formula; symmetry; functional; result
CaIr₄B₄; P4₂/n, No. 86; r2SCAN; "elastic shear modulus 72.9 GPa; modulus of elasticity 198 GPa; Poisson's coefficient ν 0.36; density 12.4 g/cm^3; inverse volume compressibility 232 GPa; universal anisotropy 1.0"
Tl₂PbCr₂O₈; R-3m, No. 166; r2SCAN; "magnitude of CQ(Cr) 3.08 MHz; highest Cr NQR frequency 1.54 MHz"
Pd₃PtCu; P2₁/m, No. 11; r2SCAN; D(EF) 1.06 per eV per atom
Ba₂LaRhO₆; C2/m, No. 12; r2SCAN; "Ba 5p orbital occupancy per atom 5.9; normalized first moment of the occupied Ba 5p projected density of states about EF -11.87 eV; La 5d orbital occupancy per atom 1.4; normalized first moment of the occupied La 5d projected density of states about EF -3.21 eV; La 4f orbital occupancy per atom 0.3; normalized first moment of the occupied La 4f projected density of states about EF -2.28 eV"